Within r2SCAN-D4//ωB97X-D3(BJ), the gas-phase dissociation SbMe2(OiPr) → SbMe2 + OiPr (remark: not checked against measurements) is found to have a bond dissociation energy D_0 of 2.85 eV.
Within CCSD(T)//ωB97X-D3(BJ), the gas-phase dissociation SiPhF2 → SiPhF + F (remark: not checked against measurements) is found to have a bond dissociation energy D_0 of 5.02 eV.
Within B2GP-PLYP-D3(BJ)//ωB97X-D3(BJ), gas-phase removal of the THF ligand from WOCl4(thf) to give bare WOCl4 (thf: tetrahydrofuran) (remark: not checked against measurements) is found to have a bond dissociation energy D_0 of 1.02 eV.